Q: What does LDA give for Al2GaCu3Se6 (space group C2) (remark: doubtful: it includes the strain energy of another functional's geometry)?
A: The heat of formation is -0.51 eV per atom.

Q: What does HSE give for Mg incorporated on the Ag sublattice (Mg_Ag) in MnAg2F5 (space group C2/c) (1 in 8) (remark: doubtful: two programs disagree under PBEsol)?
A: The energy of substitution is -5.50 eV.

Task: estimate the HSE result for the Mn3LaGe2 (10-10) surface (space group P6_3/mmc) (10.5 Å film).
Answer: computed VBM–CBM gap 0.00 eV

Q: What does HSE give for the (110) surface of TaPt2 (space group I4/mmm) (9.5 Å film)?
A: The electronic DOS in a window of about ±0.2 eV centered on the Fermi energy is 0.424 states/eV per atom.

Task: estimate the r²SCAN result for the (10-10) surface of K2HfH6 (space group P-62m) (16.3 Å film).
Answer: E_surf 0.45 J/m2

Q: What does PBEsol+U give for Ta substituting for Ni in 2H-BaNiO3 (space group P63/mmc) (1 in 6)?
A: The total spin magnetic moment of the cell is 1 μB and the largest atomic spin magnetic moment is 0.908 μB.

Q: What does r2SCAN+SOC give for Ga incorporated on the Zn sublattice (Ga_Zn) (6-fold site) in Zn2Ta (space group P6_3/mmc) (12.5% Ga)?
A: The electronic DOS in a window of about ±0.4 eV centered on the Fermi energy is 0.380 states/eV per atom.

Task: estimate the r2SCAN+SOC result for a neutral vacant Sr site (Va_Sr) in Al3Zn4AuSr2 (space group P-4m2) (40-atom cell).
Answer: electronic DOS in a window of about ±0.4 eV centered on the Fermi energy 0.388 states/eV per atom

Task: estimate the BLYP result for the AgKSe (100) surface (space group P4/nmm) (17.8 Å film).
Answer: ionization energy 3.42 eV

Q: What does HSE give for a (110) slab of AgY2Mg (about 10 Å thick)?
A: The work function φ is 3.66 eV.

Task: estimate the PET-OMat-S (machine-learned potential) result for a neutral N vacancy (next to 3 Hf and 3 Ti) in Hf6TiC5N2 (space group Cm) (42-atom cell, from the pure elements).
Answer: defect formation enthalpy ΔH_f 2.69 eV

Task: estimate the HSE result for a neutral vacant Ca site (Va_Ca) (site 1 of 3) in Ga3Ca5 (space group Fmmm) (32-atom cell, Ga-rich) (remark: doubtful: it includes the strain energy of another functional's geometry).
Answer: defect formation enthalpy ΔH_f 0.78 eV

Q: What does GGA-PBEsol give for AlYMg (space group P-62m)?
A: The volume is 23.1 Å³ per atom.

Q: What does vdW-DF-cx give for the ScCaSb (100) surface (space group I4/mmm) (4.5 Å film)?
A: The electronic DOS in a window of about ±0.2 eV centered on the Fermi energy is 2.053 states/eV per atom.

Q: What does HLE16 give for CdLiRbS2 (space group C2/m)?
A: The electron effective mass is 0.42 mₑ.

Task: estimate the M11-L result for Zr2Ba3O6 (space group I4/mmm) (remark: doubtful: the average over energy may be far from the value at the Fermi level itself, and can even change the other way).
Answer: electronic DOS in a window of about ±0.4 eV centered on the Fermi energy 0.162 states/eV per atom